First-principles data

With HSE, we obtain for tetragonal NaMg2InS4 in No. 121 a highest zone-centre vibration of the computed cell of 331.1 cm⁻¹.
Calculations on Mg4HgZnTe6 in P3m1 with GGA-PBEsol (remark: doubtful) yield a mean electronic relative permittivity of 7.395 and a long-wavelength refractive index (mean over directions) of 2.719.